DFT results

We ran r2SCAN+rVV10 on a surface O atom (bonded to 2 Ga, and to Ge of the adsorbate; level with the adsorbate-free surface's top heavy atom) beside reacted GeH4 (split into GeH3 (on O) and H (on Ga)) on β-Ga₂O₃ (010) surface without adsorbates (surface concentration Γ = 0.73 nm⁻²) (remark: the surface is metastable, as it has a lower form; other products may be lower) and found that its shortest bond length O-Ga is 1.93 Å, its longest bond length O-Ga is 1.96 Å and its bond length O-Ge (to the adsorbate) is 1.82 Å.